* kesterite-type Cu<sub>2</sub>MgSnSe<sub>4</sub>: ensemble Monte Carlo (on r²SCAN's valleys corrected by HSE06) mean velocity of electrons over their first 50 nm at 100 kV/cm 2.70 10⁷ cm/s, drift velocity of electrons at 100 kV/cm 0.60 10⁷ cm/s